First-principles data

[DFT-r2SCAN] CsTcO(OH)F2 (P21/m): ΔHf = -2.06 eV atom⁻¹